Calculated properties

## InGaZnO4 in a low-density amorphous state at 4.75 g/cm³, O atom (bonded to 1 In, 1 Ga and 1 Zn; 2.91 Å from the defect) at interstitial H (charge -1; as a hydroxyl; nearest metals Ga at 2.5 Å, Zn at 2.7 Å, In at 2.8 Å, In at 3.1 Å and In at 3.1 Å)
HSE06 on r2SCAN geometries results
remark: such values missed their lab check; a learned potential made the glass; metals trap two of the electrons, and in HSE06 such forms are almost never as stable as charge +1; includes a lasting rearrangement of the glass; the sign means little, as η is near 1
¹⁷O NMR quadrupolar coupling parameter C_Q: 5.36 MHz